molybdenite (moly disulfide) (P63/mmc), Y_Mo center by r2SCAN+rVV10 with HSE06 band edges (remark: further charges may be stable) -> number of unpaired electrons in the 0 charge state 1
MgGeTeO6 (P-31c), Ge on Te's site by r2SCAN with HSE06 band edges (remark: further charges may be stable) -> ZPL (e⁻ capture at q = -1) 1.98 eV, Franck–Condon relaxation energy on electron trapping by the -1 charge state 1.19 eV, mean phonon energy of the q → q − 1 electron-capture transition with q = -1 61 meV, lower-bound Huang-Rhys factor for capture of an electron by the defect with charge -1 19.6, classical barrier for electron capture by multiphonon emission at a center of charge -1 0.13 eV, Eem (radiative e⁻ capture, initial charge -1) 0.79 eV
MgAlSi (Pnma), (101) surface, ending in MgSi over Mg by r2SCAN meta-GGA -> surface energy per unit area 0.77 J m-2
rhombohedral In6IrO12 (R-3), (0001) surface plane, terminated by 3 O over 3 O and 3 In by r2SCAN meta-GGA -> change in distance of the outermost O atoms from the slab midplane on relaxation -0.08 Å
α-aluminium trifluoride, Ta_i center by HSE06 hybrid DFT -> luminescence band width at 300 K for capture of an electron by the defect with charge +3 1.09 eV
monoclinic CoV2Se4 (C2/m), (001) surface plane, terminated by Se over a half layer of Co and V, from the bulk band edges by r2SCAN meta-GGA -> valence band maximum below the vacuum level 5.43 eV
Sr2GdO4 (Pbam), neutral O vacancy, site 4g at 0.23 0.05 0, O-rich by r2SCAN meta-GGA -> formation enthalpy 0.92 eV
diamond-cubic carbon, diffusion of C-site B via C vacancies, q = -2, unpaired electrons: 1 by r2SCAN meta-GGA -> migration barrier for 3D diffusion 3.53 eV, highest transition state energy for dopant hopping 0.97 eV
K2NiF4-type La2NiO4, (103) surface plane, terminated by a half layer of O over O and La, from the bulk band edges by r2SCAN+U -> valence band maximum below the vacuum level 4.65 eV
hexagonal AuAlS2 (P63/mmc), (10-11) surface plane, terminated by a half layer of Al over S by r2SCAN meta-GGA -> theoretical surface band gap 1.97 eV
triclinic SrWON2 (P1), La_Sr center, 1a position, fractional coordinates 0.74, 0.77, 0.75, equilibrated with the crystal's decomposition phases by r2SCAN with HSE06 band edges -> formation energy (EF = Eg/2) -0.64 eV
tetragonal Sc2TeO6 (scandium tellurate) (P42/mnm), Sb_Te center by r2SCAN with HSE06 band edges (remark: further charges may be stable) -> luminescence band width at 300 K for capture of an electron by the defect with charge 0 0.65 eV
Cd5SeS4 (R3m), Fe on Cd's site, site 3a at 0 0 0 by r2SCAN+rVV10 with HSE06 band edges -> FWHM at 300 K of the luminescence from hole capture by a centre of charge 0 0.28 eV
GaP (gallium monophosphide), O_P–Mg_Ga center by HSE06 hybrid DFT (remark: shallow levels aren't counted) -> maximum stable charge 0 e, min. stable charge state -2 e
orthorhombic MgTe2O5 (Pbcn), Al_Mg center by r2SCAN with HSE06 band edges -> number of unpaired electrons in the +1 charge state 0.00, number of unpaired electrons in the 0 charge state 1, number of unpaired electrons in the -1 charge state 0.00
Ca2ScGaTe5 (Cmc21), (010) surface, ending in ScTe over Te by r2SCAN+rVV10 -> surface energy per unit area 0.46 J m-2